r2SCAN+rVV10 run on Pca2₁ Hf0.5Zr0.5O2 with 6.25% Mg on cation sites, compensated by vacancies on 3.12% of O sites, (001) film at +2% biaxial strain, one quasi-random Hf15Zr15Mg2O62 cell finished: average polar anion displacement relative to the fluorite structure = 0.228 Å
r2SCAN+rVV10 run on polar orthorhombic (Pca21) ZrO2 with La on 3.12% of the cation sites and Cl on 1.56% of the anion sites, stress-free, one quasi-random Zr31LaO63Cl cell finished: average polar anion displacement relative to the fluorite structure = 0.293 Å
r2SCAN+rVV10 run on polar orthorhombic (Pca21) Hf0.5Zr0.5O2 with Sr on 3.12% of the cation sites and compensating vacancies on 1.56% of the O sites, (001) film at +3% biaxial strain, one quasi-random Zr16Hf15SrO63 cell finished: average polar anion displacement relative to the fluorite structure = 0.234 Å
r2SCAN+rVV10 run on Pca2₁ HfO2 with 6.25% La on cation sites, compensated by vacancies on 1.56% of O sites, (001) film at +2% biaxial strain, one quasi-random Hf30La2O63 cell finished: average polar anion displacement relative to the fluorite structure = 0.251 Å